Simulation summary

Q: What does r2SCAN give for an O atom (bonded to 1 In and 2 Ga; 2.64 Å from the defect) at an O vacancy (charge 0; the missing O was bonded to 2 In and 1 Ga; nearest metals Ga at 1.7 Å, In at 2.0 Å, In at 2.5 Å, Zn at 2.9 Å and In at 3.0 Å) in InGaZnO4 quenched into the amorphous state at 270 K ps⁻¹ (remark: such values missed their lab check; a learned potential made the glass)?
A: The C_Q(¹⁷O) is 5.01 MHz and the quadrupolar asymmetry parameter ηQ is 0.42.

Q: What does LAK on r2SCAN geometries give for an O atom (bonded to 1 Ga and 2 Zn; 3.70 Å from the defect) at an O vacancy (charge +2; the missing O was bonded to 1 In, 1 Ga and 2 Zn; nearest metals Zn at 2.4 Å, Zn at 2.4 Å, Ga at 2.6 Å, Zn at 3.3 Å and Ga at 3.4 Å) in amorphous In-Ga-Zn-O (In:Ga:Zn = 1:1:2) (remark: such values missed their lab check; a learned potential made the glass; includes a lasting rearrangement of the glass)?
A: The C_Q(¹⁷O) is 4.28 MHz.